First-principles data

Within HSE06, Ba15HfZr4Ti12O48 in P1 is found to have a theoretical E_gap of 1.03 eV.